Calculations on Ti$_3$Co$_4$Rh [R$\bar{3}$m, #166] with rMS-RPBEl yield a volume of 13 Å³/atom.
Calculations on Cu$_2$CdO$_4$ [I4$_1$/a, #88] (-1.5% (001) biaxial strain) with hybrid DFT (HSE06) yield a volume of 11 Å³/atom.
Calculations on In$_5$N$_3$As$_2$ [I4/mmm, #139] with DFT (LDA) yield a mean density of states in a window of roughly ±0.2 eV centred on E$_F$ of 0.428 states/eV per atom.
With MS0, we obtain for NbNi$_6$Si [P4/mmm, #123] a mean density of states in a window of roughly ±0.2 eV centred on E$_F$ of 0.561 states/eV per atom.
With rVV10, we obtain for Ge$_2$H$_8$NO$_2$P [P2$_1$/c, #14] (remark: doubtful: it relaxed to a cell whose proportions differ from the given one's by over 8%) a lowest zone-centre optic mode frequency (negative when imaginary) of 28.89 cm^-1.
Calculations on K$_2$NaFeBr$_6$ [Fm$\bar{3}$m, #225] with PBEsol+SOC (remark: not the ground state) yield a largest single-site spin moment (m$_{max}$) of 3.761 μ_B and a largest magnitude of the atomic orbital moment μ$_L$ of 0.065 μ_B.
With MACE-MPA-0 (machine-learned potential), we obtain for Nb8Co [I4/mmm] a modulus of rigidity (Hill average) of 38.17 GPa, an E$_{VRH}$ of 107.3 GPa, a C11 of 282.5 GPa, a C12 of 143.7 GPa, a C13 of 144.6 GPa and a C33 of 268.0 GPa.
With hybrid DFT (HSE06), we obtain for Ba$_5$BiAsO$_2$ [Cm, #8] a calculated direct band gap of 1.702 eV.
Calculations on InGaMgO4 [R3m] (+1.6% biaxial strain in the (0001) plane, other dimensions held) with revTPSS yield a conduction-band effective mass of 0.22 m_e.
With PET-MAD-S 1.6 (machine-learned potential), we obtain for BaIrSn [P4/nmm, #129] a compression modulus of 35 GPa.
Calculations on MnCo$_5$Ga$_6$ [Immm, #71] with DFT-PBEsol yield a net magnetization of 0.1 μB/atom.
With PET-MAD-S 1.6 (machine-learned potential), we obtain for AlBNAs [P3m1] a volume of 13 Å³/atom.